Simulation summary

When Lu on Hf's site next to Lu on Hf's site in monoclinic HfO2 (P21/c) (charge -1, spin 1/2, about C1 symmetry, nucleus: O with 2 Hf at 2.00 to 2.12 Å and 1 Lu at 2.15 Å, 2.85 Å from the atom with the most spin) is calculated with HSE06 (remark: this charge is never the stable one), the principal ¹⁷O hyperfine value (smallest in size) is -1.65 MHz, the principal ¹⁷O hyperfine value (middle in size) is -2.00 MHz, the principal ¹⁷O hyperfine value (largest in size) is -20.6 MHz and the core-polarization part of the isotropic ¹⁷O hyperfine coupling is 5.12 MHz. When an Al atom (bonded to 5 O at 1.80 to 2.00 Å; 2.6 Å from the defect's centre; 3.3 Å into the amorphous Al2O3 from the interface) at an O vacancy (charge +2; 3.1 Å into the amorphous Al2O3 from the interface) in a stack of amorphous HfO2 on an amorphous Al2O3 substrate is calculated with PBEsol ΔSCF on HSE06 geometries (remark: atoms' shifts narrowly missed their lab check; one small model of the interface; atoms move off their sites; the defect has rebonded away from its first site; the frozen core made Al's shifts 12% off in test molecules), the core-level Al 2p binding-energy shift (relative to the same atom without the defect) is 1.14 eV, the initial-state part of the Al 2p shift (relative to the same atom without the defect) is 1.20 eV and the final-state (screening) part of the Al 2p shift (relative to the same atom without the defect) is -0.06 eV. We ran LAK on r2SCAN geometries on a Zn atom (bonded to 4 O; 3.08 Å from the defect) at interstitial H (charge -1; as a hydroxyl; nearest metals Ga at 2.3 Å, Zn at 2.6 Å, Ga at 2.6 Å, In at 2.8 Å and In at 2.8 Å) in amorphous InGaZnO_x (In/Ga/Zn molar ratio 2/1/3) (remark: such values missed their lab check; a learned potential made the glass; metals trap two of the electrons, and in HSE06 such forms are almost never as stable as charge +1; includes a lasting rearrangement of the glass; the sign means little, as η is near 1) and found that its quadrupole coupling C_Q of ⁶⁷Zn is 17.0 MHz. When Ga migration by the vacancy mechanism in Ni2Al3 (P-3m1) (on Ni's site, paired with a vacancy of Ni) is calculated with optB86b-vdW on r2SCAN geometries (remark: the same calculation in r2SCAN missed its lab check; the whole cell distorts, so it may depend on the cell's size; an upper bound), the activation energy of diffusion at a fixed vacancy concentration is 2.46 eV.